Relaxed structures from a DFT study of InAlP2 (P-4m2) with Mg on 12.5% of the In sites (1.4×10²¹ cm⁻³); ordered alloy, periodic array of neutral dopants, at the undoped r2SCAN lattice

They can include metastable forms, forms that only their symmetry keeps from distorting, and reference structures, such as a clean host or a free molecule. Many lattices were held, and may come from another functional.

A doped cell (Al8In7MgP16), relaxed in r2SCAN on the undoped crystal's lattice:
{"group": "I-42m", "cell": {"a": 11.36, "c": 11.388}, "sites": [["Al", "16j", 0.0018, 0.249, 0.2499], ["In", "2b", 0, 0, 0.5], ["In", "4c", 0, 0.5, 0], ["In", "8i", 0.2476, 0.2476, 0.0015], ["Mg", "2a", 0, 0, 0], ["P", "8i", 0.1227, 0.1227, 0.1366], ["P", "8i", 0.1255, 0.1255, 0.6357], ["P", "16j", 0.1244, 0.3742, 0.8639]]}
